Q: What does DFT-PBEsol give for neutral B<sub>i</sub> in CsRbB<sub>2</sub>C<sub>14</sub> in Cm, #8 (36-atom supercell, referenced to the pure elements)?
A: The formation energy is 5.8 eV.